Compound; Space group; Method; Remark; Result; experiment
Pb₅GeO₈; P1̄; rev-vdW-DF2; doubtful; hole effective mass (harmonic mean over directions) 1.922 m_0; -
SrKAs; P4/nmm; LDA; -; hole effective mass (harmonic mean over directions) 0.803 m_0; -
lutetium(III) selenide; R3̄m; r2SCAN+D3(BJ); -; "hole effective mass (harmonic mean over directions) 0.614 m_0; median of the optical transition energies 5.467 eV"; -
cadmium selenide; R3̄m; LAK; -; hole effective mass (harmonic mean over directions) 0.659 m_0; CdSe (P63mc): hole mass = 0.6 m_e